At the DFT (r2SCAN) level, a (201)-oriented tetragonal intermetallic MgZr2Ga2 surface (P4/mbm, No. 127) shows a WF of 4.23 eV. At the DFT (r2SCAN) level, orthorhombic iron ruthenium oxide (FeRu3O8) (Immm, No. 71) shows a highest magnetic moment on any atom of 3.68 Bohr magnetons, a magnetisation μ0M of 0.21 T, a spin polarization ratio at the Fermi energy (absolute value) of 18 % and an energy gain of the FM state over the most stable alternative spin configuration of 36.9 meV per magnetic atom.